crystal	system	functional	remark	Ru 3d5/2 binding energy (referenced to the Fermi level, calibrated to one measured line) [eV]	Ru 3d5/2 relative binding energy (substrate line set to zero) [eV]
adsorbate-free Ru (0001) facet	surface Ru atom (bonded to 9 Ru, and to Si and I of the adsorbate; 0.1 Å above the adsorbate-free surface's top heavy atom) beside reacted SiH2I2 (split into Si (on Ru), 2 × H (on Ru) and 2 × I (on Ru)), surface concentration Γ = 0.99 nm⁻²	PBEsol ΔSCF on r²SCAN+rVV10 geometries	its lab check passed, but had no case like this; other products may be lower	279.71	-0.28